Computed values

We ran DFT (r2SCAN) on trigonal Sr₂SiO₄ (P3̄m1) and found that its electronic dielectric permittivity ε_el (r2SCAN meta-GGA) is 3.06.

We ran DFT (r2SCAN) on tetragonal Mg₂NiH₄ (I4̄2m) and found that its electronic dielectric permittivity ε_el (r2SCAN meta-GGA) is 6.98.

We ran DFT (r2SCAN) on Cs2BaPuO6 (Fm-3m) and found that its electronic dielectric permittivity ε_el (r2SCAN meta-GGA) is 3.83.

We ran DFT (r2SCAN) on cubic RbTlCl₂ (Fm3̄m) and found that its electronic dielectric permittivity ε_el (r2SCAN meta-GGA) is 3.63.

We ran DFT (r2SCAN) on Hg3Te2I2 (I213) and found that its electronic dielectric permittivity ε_el (r2SCAN meta-GGA) is 6.95.

We ran DFT (r2SCAN) on CuI (P-3m1) and found that its electronic dielectric permittivity ε_el (r2SCAN meta-GGA) is 5.35. In experiments on CuI (zincblende, F-43m), the electronic permittivity is 5.5.

We ran DFT (r2SCAN) on corundum-type In2O3 (R-3c) and found that its electronic dielectric permittivity ε_el (r2SCAN meta-GGA) is 4.47. As measured, In2O3 (Ia-3) has an electronic permittivity of 4.08 (single crystal).

We ran DFT (r2SCAN) on Pt3BrCl5 (C2) and found that its electronic dielectric permittivity ε_el (r2SCAN meta-GGA) is 4.92.